Computed values

| Crystal | Space group | Case | Method | ⟨d_NN⟩ [Å] | Geometric slab thickness excluding atomic radii [Å] | Smallest interatomic separation [Å] |
|---|---|---|---|---|---|---|
| Cr1 Na1 S1 Se1(11-20) surface | R3m, #160 | 7.4 Å slab | DFT-PBE | 2.473 | 5.806 | 2.284 |
| Au | Im-3m | (110) surface, 9.2 Å film | DFT-PBEsol | 2.805 | 6.874 | 2.803 |